Computed values

r2SCAN run on BaGa4O7 (space group #15) finished: κph,a (300 K, r2SCAN BTE) = 4.03 W/mK, phonon thermal conductivity along b at 300 K from r²SCAN Boltzmann transport calculations = 3.70 W/mK, lattice thermal conductivity along [001] at 300 K obtained by solving the BTE with r2SCAN force constants = 6.14 W/mK, phonon mean free path at which the normalized cumulative κL reaches 0.5 (BTE with r2SCAN, T = 300 K) = 56.4 nm, directionally averaged lattice thermal conductivity κl at 300 K for a monoisotopic composition (Peierls–Boltzmann equation, r2SCAN) = 4.67 W/mK, 4-phonon to total scattering rate ratio for heat-carrying modes (phonon BTE, r2SCAN, 300 K) = 11.8 %
r2SCAN run on NaSi (space group C2/c) finished: κph,a (300 K, r2SCAN BTE) = 0.75 W/mK, phonon thermal conductivity along b at 300 K from r²SCAN Boltzmann transport calculations = 0.60 W/mK, lattice thermal conductivity along [001] at 300 K obtained by solving the BTE with r2SCAN force constants = 0.72 W/mK, phonon mean free path at which the normalized cumulative κL reaches 0.5 (BTE with r2SCAN, T = 300 K) = 5.7 nm, directionally averaged lattice thermal conductivity κl at 300 K for a monoisotopic composition (Peierls–Boltzmann equation, r2SCAN) = 0.73 W/mK, 4-phonon to total scattering rate ratio for heat-carrying modes (phonon BTE, r2SCAN, 300 K) = 21.0 %
r2SCAN run on benitoite-type BaSnSi3O9 finished: κph,a (300 K, r2SCAN BTE) = 2.87 W/mK, phonon thermal conductivity along b at 300 K from r²SCAN Boltzmann transport calculations = 2.87 W/mK, lattice thermal conductivity along [001] at 300 K obtained by solving the BTE with r2SCAN force constants = 4.48 W/mK, phonon mean free path at which the normalized cumulative κL reaches 0.5 (BTE with r2SCAN, T = 300 K) = 32.9 nm, directionally averaged lattice thermal conductivity κl at 300 K for a monoisotopic composition (Peierls–Boltzmann equation, r2SCAN) = 3.45 W/mK, 4-phonon to total scattering rate ratio for heat-carrying modes (phonon BTE, r2SCAN, 300 K) = 8.0 %
r2SCAN run on ordered Hf0.75Zr0.25O2 (space group #121) finished: κph,a (300 K, r2SCAN BTE) = 3.26 W/mK, phonon thermal conductivity along b at 300 K from r²SCAN Boltzmann transport calculations = 3.26 W/mK, lattice thermal conductivity along [001] at 300 K obtained by solving the BTE with r2SCAN force constants = 2.92 W/mK, phonon mean free path at which the normalized cumulative κL reaches 0.5 (BTE with r2SCAN, T = 300 K) = 1.3 nm, directionally averaged lattice thermal conductivity κl at 300 K for a monoisotopic composition (Peierls–Boltzmann equation, r2SCAN) = 3.15 W/mK, 4-phonon to total scattering rate ratio for heat-carrying modes (phonon BTE, r2SCAN, 300 K) = 16.1 %
r2SCAN run on CaHf(BO3)2 (space group #148) finished: κph,a (300 K, r2SCAN BTE) = 7.77 W/mK, phonon thermal conductivity along b at 300 K from r²SCAN Boltzmann transport calculations = 7.77 W/mK, lattice thermal conductivity along [001] at 300 K obtained by solving the BTE with r2SCAN force constants = 4.70 W/mK, phonon mean free path at which the normalized cumulative κL reaches 0.5 (BTE with r2SCAN, T = 300 K) = 41.8 nm, directionally averaged lattice thermal conductivity κl at 300 K for a monoisotopic composition (Peierls–Boltzmann equation, r2SCAN) = 6.87 W/mK, 4-phonon to total scattering rate ratio for heat-carrying modes (phonon BTE, r2SCAN, 300 K) = 4.1 %
r²SCAN+rVV10 run on ZnSnSbP (space group Cc) finished: κph,a (300 K, r2SCAN BTE) = 13.44 W/mK, phonon thermal conductivity along b at 300 K from r²SCAN Boltzmann transport calculations = 13.20 W/mK, lattice thermal conductivity along [001] at 300 K obtained by solving the BTE with r2SCAN force constants = 13.46 W/mK, phonon mean free path at which the normalized cumulative κL reaches 0.5 (BTE with r2SCAN, T = 300 K) = 182.6 nm, directionally averaged lattice thermal conductivity κl at 300 K for a monoisotopic composition (Peierls–Boltzmann equation, r2SCAN) = 14.11 W/mK, 4-phonon to total scattering rate ratio for heat-carrying modes (phonon BTE, r2SCAN, 300 K) = 12.8 %
r2SCAN run on Cu3Mg2SbO6 (space group R-3c) finished: κph,a (300 K, r2SCAN BTE) = 14.37 W/mK, phonon thermal conductivity along b at 300 K from r²SCAN Boltzmann transport calculations = 14.37 W/mK, lattice thermal conductivity along [001] at 300 K obtained by solving the BTE with r2SCAN force constants = 17.67 W/mK, phonon mean free path at which the normalized cumulative κL reaches 0.5 (BTE with r2SCAN, T = 300 K) = 75.7 nm, directionally averaged lattice thermal conductivity κl at 300 K for a monoisotopic composition (Peierls–Boltzmann equation, r2SCAN) = 15.79 W/mK, 4-phonon to total scattering rate ratio for heat-carrying modes (phonon BTE, r2SCAN, 300 K) = 13.5 %
r2SCAN run on CsHoO2 (space group #194) finished: κph,a (300 K, r2SCAN BTE) = 8.91 W/mK, phonon thermal conductivity along b at 300 K from r²SCAN Boltzmann transport calculations = 8.91 W/mK, lattice thermal conductivity along [001] at 300 K obtained by solving the BTE with r2SCAN force constants = 4.91 W/mK, phonon mean free path at which the normalized cumulative κL reaches 0.5 (BTE with r2SCAN, T = 300 K) = 22.5 nm, directionally averaged lattice thermal conductivity κl at 300 K for a monoisotopic composition (Peierls–Boltzmann equation, r2SCAN) = 7.58 W/mK, 4-phonon to total scattering rate ratio for heat-carrying modes (phonon BTE, r2SCAN, 300 K) = 9.3 %
r2SCAN run on RbNdTe4 (space group #125) finished: κph,a (300 K, r2SCAN BTE) = 1.41 W/mK, phonon thermal conductivity along b at 300 K from r²SCAN Boltzmann transport calculations = 1.41 W/mK, lattice thermal conductivity along [001] at 300 K obtained by solving the BTE with r2SCAN force constants = 0.48 W/mK, phonon mean free path at which the normalized cumulative κL reaches 0.5 (BTE with r2SCAN, T = 300 K) = 18.1 nm, directionally averaged lattice thermal conductivity κl at 300 K for a monoisotopic composition (Peierls–Boltzmann equation, r2SCAN) = 1.11 W/mK, 4-phonon to total scattering rate ratio for heat-carrying modes (phonon BTE, r2SCAN, 300 K) = 7.7 %
r2SCAN run on CaSeO4 (space group #60) finished: κph,a (300 K, r2SCAN BTE) = 4.94 W/mK, phonon thermal conductivity along b at 300 K from r²SCAN Boltzmann transport calculations = 2.42 W/mK, lattice thermal conductivity along [001] at 300 K obtained by solving the BTE with r2SCAN force constants = 6.35 W/mK, phonon mean free path at which the normalized cumulative κL reaches 0.5 (BTE with r2SCAN, T = 300 K) = 20.3 nm, directionally averaged lattice thermal conductivity κl at 300 K for a monoisotopic composition (Peierls–Boltzmann equation, r2SCAN) = 4.63 W/mK, 4-phonon to total scattering rate ratio for heat-carrying modes (phonon BTE, r2SCAN, 300 K) = 4.0 %
r²SCAN+rVV10 run on RhPBr2 (space group #156) finished: κph,a (300 K, r2SCAN BTE) = 16.83 W/mK, phonon thermal conductivity along b at 300 K from r²SCAN Boltzmann transport calculations = 16.83 W/mK, lattice thermal conductivity along [001] at 300 K obtained by solving the BTE with r2SCAN force constants = 1.64 W/mK, phonon mean free path at which the normalized cumulative κL reaches 0.5 (BTE with r2SCAN, T = 300 K) = 38.6 nm, directionally averaged lattice thermal conductivity κl at 300 K for a monoisotopic composition (Peierls–Boltzmann equation, r2SCAN) = 12.02 W/mK, 4-phonon to total scattering rate ratio for heat-carrying modes (phonon BTE, r2SCAN, 300 K) = 11.0 %
r²SCAN+rVV10 run on Mg2CdZnS4 (space group #121) finished: κph,a (300 K, r2SCAN BTE) = 10.48 W/mK, phonon thermal conductivity along b at 300 K from r²SCAN Boltzmann transport calculations = 10.48 W/mK, lattice thermal conductivity along [001] at 300 K obtained by solving the BTE with r2SCAN force constants = 7.87 W/mK, phonon mean free path at which the normalized cumulative κL reaches 0.5 (BTE with r2SCAN, T = 300 K) = 130.3 nm, directionally averaged lattice thermal conductivity κl at 300 K for a monoisotopic composition (Peierls–Boltzmann equation, r2SCAN) = 9.88 W/mK, 4-phonon to total scattering rate ratio for heat-carrying modes (phonon BTE, r2SCAN, 300 K) = 11.4 %
r2SCAN run on Ba3Si6O9N4 (space group #143) finished: κph,a (300 K, r2SCAN BTE) = 3.63 W/mK, phonon thermal conductivity along b at 300 K from r²SCAN Boltzmann transport calculations = 3.63 W/mK, lattice thermal conductivity along [001] at 300 K obtained by solving the BTE with r2SCAN force constants = 2.58 W/mK, phonon mean free path at which the normalized cumulative κL reaches 0.5 (BTE with r2SCAN, T = 300 K) = 39.2 nm, directionally averaged lattice thermal conductivity κl at 300 K for a monoisotopic composition (Peierls–Boltzmann equation, r2SCAN) = 3.30 W/mK, 4-phonon to total scattering rate ratio for heat-carrying modes (phonon BTE, r2SCAN, 300 K) = 7.4 %
r2SCAN run on ordered Cd0.8Zn0.2O (space group #160) finished: κph,a (300 K, r2SCAN BTE) = 7.62 W/mK, phonon thermal conductivity along b at 300 K from r²SCAN Boltzmann transport calculations = 7.62 W/mK, lattice thermal conductivity along [001] at 300 K obtained by solving the BTE with r2SCAN force constants = 4.41 W/mK, phonon mean free path at which the normalized cumulative κL reaches 0.5 (BTE with r2SCAN, T = 300 K) = 19.2 nm, directionally averaged lattice thermal conductivity κl at 300 K for a monoisotopic composition (Peierls–Boltzmann equation, r2SCAN) = 6.67 W/mK, 4-phonon to total scattering rate ratio for heat-carrying modes (phonon BTE, r2SCAN, 300 K) = 20.6 %
r2SCAN run on Mg3IrO6 (space group #148) (remark: without scattering by spins) finished: κph,a (300 K, r2SCAN BTE) = 5.58 W/mK, phonon thermal conductivity along b at 300 K from r²SCAN Boltzmann transport calculations = 5.58 W/mK, lattice thermal conductivity along [001] at 300 K obtained by solving the BTE with r2SCAN force constants = 5.12 W/mK, directionally averaged lattice thermal conductivity κl at 300 K for a monoisotopic composition (Peierls–Boltzmann equation, r2SCAN) = 5.44 W/mK, largest eigenvalue of κ_lat (r2SCAN, phonon BTE, T = 300 K) = 5.58 W/mK
r²SCAN+rVV10 run on K2GeP2 (space group #72) finished: κph,a (300 K, r2SCAN BTE) = 1.52 W/mK, phonon thermal conductivity along b at 300 K from r²SCAN Boltzmann transport calculations = 1.29 W/mK, lattice thermal conductivity along [001] at 300 K obtained by solving the BTE with r2SCAN force constants = 3.28 W/mK, phonon mean free path at which the normalized cumulative κL reaches 0.5 (BTE with r2SCAN, T = 300 K) = 17.6 nm, directionally averaged lattice thermal conductivity κl at 300 K for a monoisotopic composition (Peierls–Boltzmann equation, r2SCAN) = 2.05 W/mK, 4-phonon to total scattering rate ratio for heat-carrying modes (phonon BTE, r2SCAN, 300 K) = 11.9 %
r2SCAN run on wurtz-stannite Cu2ZnSiS4 finished: κph,a (300 K, r2SCAN BTE) = 7.73 W/mK, phonon thermal conductivity along b at 300 K from r²SCAN Boltzmann transport calculations = 6.54 W/mK, lattice thermal conductivity along [001] at 300 K obtained by solving the BTE with r2SCAN force constants = 8.38 W/mK, phonon mean free path at which the normalized cumulative κL reaches 0.5 (BTE with r2SCAN, T = 300 K) = 192.3 nm, directionally averaged lattice thermal conductivity κl at 300 K for a monoisotopic composition (Peierls–Boltzmann equation, r2SCAN) = 7.61 W/mK, 4-phonon to total scattering rate ratio for heat-carrying modes (phonon BTE, r2SCAN, 300 K) = 14.0 %
r2SCAN run on Cu2InAlTe4 (space group I-4) finished: κph,a (300 K, r2SCAN BTE) = 7.61 W/mK, phonon thermal conductivity along b at 300 K from r²SCAN Boltzmann transport calculations = 7.61 W/mK, lattice thermal conductivity along [001] at 300 K obtained by solving the BTE with r2SCAN force constants = 7.07 W/mK, phonon mean free path at which the normalized cumulative κL reaches 0.5 (BTE with r2SCAN, T = 300 K) = 152.5 nm, directionally averaged lattice thermal conductivity κl at 300 K for a monoisotopic composition (Peierls–Boltzmann equation, r2SCAN) = 7.54 W/mK, 4-phonon to total scattering rate ratio for heat-carrying modes (phonon BTE, r2SCAN, 300 K) = 15.5 %
r²SCAN+rVV10 run on Ag2In2Te3Se (space group C2) finished: κph,a (300 K, r2SCAN BTE) = 1.16 W/mK, phonon thermal conductivity along b at 300 K from r²SCAN Boltzmann transport calculations = 1.07 W/mK, lattice thermal conductivity along [001] at 300 K obtained by solving the BTE with r2SCAN force constants = 1.11 W/mK, phonon mean free path at which the normalized cumulative κL reaches 0.5 (BTE with r2SCAN, T = 300 K) = 51.2 nm, directionally averaged lattice thermal conductivity κl at 300 K for a monoisotopic composition (Peierls–Boltzmann equation, r2SCAN) = 1.11 W/mK, 4-phonon to total scattering rate ratio for heat-carrying modes (phonon BTE, r2SCAN, 300 K) = 29.2 %
r2SCAN run on CuIn5Se4S4 (space group #111) finished: κph,a (300 K, r2SCAN BTE) = 4.45 W/mK, phonon thermal conductivity along b at 300 K from r²SCAN Boltzmann transport calculations = 4.45 W/mK, lattice thermal conductivity along [001] at 300 K obtained by solving the BTE with r2SCAN force constants = 3.47 W/mK, phonon mean free path at which the normalized cumulative κL reaches 0.5 (BTE with r2SCAN, T = 300 K) = 72.9 nm, directionally averaged lattice thermal conductivity κl at 300 K for a monoisotopic composition (Peierls–Boltzmann equation, r2SCAN) = 4.16 W/mK, 4-phonon to total scattering rate ratio for heat-carrying modes (phonon BTE, r2SCAN, 300 K) = 17.7 %
r²SCAN+rVV10 run on KDyCdTe3 (space group #63) finished: κph,a (300 K, r2SCAN BTE) = 1.49 W/mK, phonon thermal conductivity along b at 300 K from r²SCAN Boltzmann transport calculations = 0.37 W/mK, lattice thermal conductivity along [001] at 300 K obtained by solving the BTE with r2SCAN force constants = 1.00 W/mK, phonon mean free path at which the normalized cumulative κL reaches 0.5 (BTE with r2SCAN, T = 300 K) = 14.0 nm, directionally averaged lattice thermal conductivity κl at 300 K for a monoisotopic composition (Peierls–Boltzmann equation, r2SCAN) = 0.96 W/mK, 4-phonon to total scattering rate ratio for heat-carrying modes (phonon BTE, r2SCAN, 300 K) = 13.7 %
r2SCAN run on Li2PtO2 (space group #71) finished: κph,a (300 K, r2SCAN BTE) = 26.48 W/mK, phonon thermal conductivity along b at 300 K from r²SCAN Boltzmann transport calculations = 7.26 W/mK, lattice thermal conductivity along [001] at 300 K obtained by solving the BTE with r2SCAN force constants = 9.17 W/mK, phonon mean free path at which the normalized cumulative κL reaches 0.5 (BTE with r2SCAN, T = 300 K) = 28.1 nm, directionally averaged lattice thermal conductivity κl at 300 K for a monoisotopic composition (Peierls–Boltzmann equation, r2SCAN) = 14.43 W/mK, 4-phonon to total scattering rate ratio for heat-carrying modes (phonon BTE, r2SCAN, 300 K) = 13.1 %
r2SCAN run on antiperovskite Li3OBr (space group Pm-3m) finished: κph,a (300 K, r2SCAN BTE) = 5.11 W/mK, phonon thermal conductivity along b at 300 K from r²SCAN Boltzmann transport calculations = 5.11 W/mK, lattice thermal conductivity along [001] at 300 K obtained by solving the BTE with r2SCAN force constants = 5.11 W/mK, phonon mean free path at which the normalized cumulative κL reaches 0.5 (BTE with r2SCAN, T = 300 K) = 19.2 nm, directionally averaged lattice thermal conductivity κl at 300 K for a monoisotopic composition (Peierls–Boltzmann equation, r2SCAN) = 5.21 W/mK, 4-phonon to total scattering rate ratio for heat-carrying modes (phonon BTE, r2SCAN, 300 K) = 15.3 %
r2SCAN run on KGdTe2 (space group #166) (remark: without scattering by spins) finished: κph,a (300 K, r2SCAN BTE) = 3.38 W/mK, phonon thermal conductivity along b at 300 K from r²SCAN Boltzmann transport calculations = 3.38 W/mK, lattice thermal conductivity along [001] at 300 K obtained by solving the BTE with r2SCAN force constants = 1.60 W/mK, directionally averaged lattice thermal conductivity κl at 300 K for a monoisotopic composition (Peierls–Boltzmann equation, r2SCAN) = 2.84 W/mK, largest eigenvalue of κ_lat (r2SCAN, phonon BTE, T = 300 K) = 3.38 W/mK
r²SCAN+rVV10 run on Mg2CdSe3 (space group Cc) finished: κph,a (300 K, r2SCAN BTE) = 5.64 W/mK, phonon thermal conductivity along b at 300 K from r²SCAN Boltzmann transport calculations = 4.95 W/mK, lattice thermal conductivity along [001] at 300 K obtained by solving the BTE with r2SCAN force constants = 5.48 W/mK, phonon mean free path at which the normalized cumulative κL reaches 0.5 (BTE with r2SCAN, T = 300 K) = 122.0 nm, directionally averaged lattice thermal conductivity κl at 300 K for a monoisotopic composition (Peierls–Boltzmann equation, r2SCAN) = 5.43 W/mK, 4-phonon to total scattering rate ratio for heat-carrying modes (phonon BTE, r2SCAN, 300 K) = 16.0 %
r2SCAN run on calcite-type AlBO3 (space group R-3c) finished: κph,a (300 K, r2SCAN BTE) = 45.19 W/mK, phonon thermal conductivity along b at 300 K from r²SCAN Boltzmann transport calculations = 45.19 W/mK, lattice thermal conductivity along [001] at 300 K obtained by solving the BTE with r2SCAN force constants = 42.54 W/mK, phonon mean free path at which the normalized cumulative κL reaches 0.5 (BTE with r2SCAN, T = 300 K) = 36.6 nm, directionally averaged lattice thermal conductivity κl at 300 K for a monoisotopic composition (Peierls–Boltzmann equation, r2SCAN) = 44.94 W/mK, 4-phonon to total scattering rate ratio for heat-carrying modes (phonon BTE, r2SCAN, 300 K) = 3.3 %
r2SCAN run on CuCdAlTe3 (space group #8) finished: κph,a (300 K, r2SCAN BTE) = 4.86 W/mK, phonon thermal conductivity along b at 300 K from r²SCAN Boltzmann transport calculations = 6.17 W/mK, lattice thermal conductivity along [001] at 300 K obtained by solving the BTE with r2SCAN force constants = 5.00 W/mK, phonon mean free path at which the normalized cumulative κL reaches 0.5 (BTE with r2SCAN, T = 300 K) = 126.6 nm, directionally averaged lattice thermal conductivity κl at 300 K for a monoisotopic composition (Peierls–Boltzmann equation, r2SCAN) = 5.44 W/mK, 4-phonon to total scattering rate ratio for heat-carrying modes (phonon BTE, r2SCAN, 300 K) = 16.5 %
r²SCAN+rVV10 run on Nb2Te9 (space group #2) finished: κph,a (300 K, r2SCAN BTE) = 0.84 W/mK, phonon thermal conductivity along b at 300 K from r²SCAN Boltzmann transport calculations = 0.60 W/mK, lattice thermal conductivity along [001] at 300 K obtained by solving the BTE with r2SCAN force constants = 0.62 W/mK, phonon mean free path at which the normalized cumulative κL reaches 0.5 (BTE with r2SCAN, T = 300 K) = 16.2 nm, directionally averaged lattice thermal conductivity κl at 300 K for a monoisotopic composition (Peierls–Boltzmann equation, r2SCAN) = 0.77 W/mK, 4-phonon to total scattering rate ratio for heat-carrying modes (phonon BTE, r2SCAN, 300 K) = 19.4 %
r2SCAN run on MgBeSi2P4 (space group #82) finished: κph,a (300 K, r2SCAN BTE) = 35.93 W/mK, phonon thermal conductivity along b at 300 K from r²SCAN Boltzmann transport calculations = 35.93 W/mK, lattice thermal conductivity along [001] at 300 K obtained by solving the BTE with r2SCAN force constants = 37.16 W/mK, phonon mean free path at which the normalized cumulative κL reaches 0.5 (BTE with r2SCAN, T = 300 K) = 207.0 nm, directionally averaged lattice thermal conductivity κl at 300 K for a monoisotopic composition (Peierls–Boltzmann equation, r2SCAN) = 37.34 W/mK, 4-phonon to total scattering rate ratio for heat-carrying modes (phonon BTE, r2SCAN, 300 K) = 5.9 %
r2SCAN run on Sr2Sn (space group Pnma) finished: κph,a (300 K, r2SCAN BTE) = 1.02 W/mK, phonon thermal conductivity along b at 300 K from r²SCAN Boltzmann transport calculations = 1.08 W/mK, lattice thermal conductivity along [001] at 300 K obtained by solving the BTE with r2SCAN force constants = 1.06 W/mK, phonon mean free path at which the normalized cumulative κL reaches 0.5 (BTE with r2SCAN, T = 300 K) = 11.5 nm, directionally averaged lattice thermal conductivity κl at 300 K for a monoisotopic composition (Peierls–Boltzmann equation, r2SCAN) = 1.06 W/mK, 4-phonon to total scattering rate ratio for heat-carrying modes (phonon BTE, r2SCAN, 300 K) = 9.0 %
r²SCAN+rVV10 run on CsAgTe3 (space group C2/c) finished: κph,a (300 K, r2SCAN BTE) = 0.43 W/mK, phonon thermal conductivity along b at 300 K from r²SCAN Boltzmann transport calculations = 0.24 W/mK, lattice thermal conductivity along [001] at 300 K obtained by solving the BTE with r2SCAN force constants = 0.33 W/mK, phonon mean free path at which the normalized cumulative κL reaches 0.5 (BTE with r2SCAN, T = 300 K) = 7.5 nm, directionally averaged lattice thermal conductivity κl at 300 K for a monoisotopic composition (Peierls–Boltzmann equation, r2SCAN) = 0.33 W/mK, 4-phonon to total scattering rate ratio for heat-carrying modes (phonon BTE, r2SCAN, 300 K) = 17.1 %
r2SCAN run on BaMg3TiN4 (space group Cm) finished: κph,a (300 K, r2SCAN BTE) = 6.77 W/mK, phonon thermal conductivity along b at 300 K from r²SCAN Boltzmann transport calculations = 11.60 W/mK, lattice thermal conductivity along [001] at 300 K obtained by solving the BTE with r2SCAN force constants = 6.75 W/mK, phonon mean free path at which the normalized cumulative κL reaches 0.5 (BTE with r2SCAN, T = 300 K) = 27.4 nm, directionally averaged lattice thermal conductivity κl at 300 K for a monoisotopic composition (Peierls–Boltzmann equation, r2SCAN) = 8.33 W/mK, 4-phonon to total scattering rate ratio for heat-carrying modes (phonon BTE, r2SCAN, 300 K) = 4.8 %